Computed values

Crystal, Symmetry, System, Method, Energy of formation [eV/atom]
hexagonal LaPdBi, P63mc, -, r²SCAN, -1.05
BeGeF4, P21/m, -, HSE06+D3, -2.70
rhombohedral NiCr3O6, R3, -, r2SCAN+rVV10, -2.15
VWOs, Pnma, -, r²SCAN, -0.09
orthorhombic ZrTi3Rh4, Cmmm, -, r²SCAN, -0.81
LiNbO3-type lead nickelate, -, -, r²SCAN, -1.08
tetragonal PdAu2Zn2, I4/mmm, no spin, r²SCAN, -0.35
rhombohedral Ba2Cd2Bi2Te, R-3m, -, PBE, -0.83
monoclinic Cs3Co2O5, C2/m, -, r2SCAN+U, -1.36
hexagonal HfBe2, P63/mmc, no spin, r²SCAN, -0.10
Pb2CdF6, I4/mmm, -, optB86b-vdW, -2.38
monoclinic K2Si3Cl14, Pm, -, r2SCAN+rVV10, -1.62